Simulation summary

a substitutional Mo atom occupying the Nb site at the (11-20) wall between 180° domains in R3c LiNbO3 (the Y wall, charge +1, defect at (0.5, 0.5, 0.5) of the non-polar parent's rhombohedral cell, one defect per 82 Å² of wall) was studied in r²SCAN on r²SCAN+rVV10 geometries (remark: not checked against measurements; uncorrected for its images' field, which can attract the wall), where its binding energy of the defect to the domain wall, positive for attraction equals 0.030 eV and its abs(ΔE) between the two domains equals 0.000 eV.